First-principles data

## InP, complex formed by a vacancy on the phosphorus sublattice and a sulfur atom occupying a phosphorus lattice site, charge +1, spin 1/2, about C1 symmetry, nucleus: S with 3 In at 2.58 to 2.61 Å, part of the defect, 6.27 Å from the atom with the most spin
HSE results
remark: this charge is never the stable one; the isotropic part lacks core polarization
principal ³³S hyperfine value (smallest in size): 23.6 MHz
principal ³³S hyperfine value (middle in size): 23.9 MHz
principal ³³S hyperfine value (largest in size): 26.9 MHz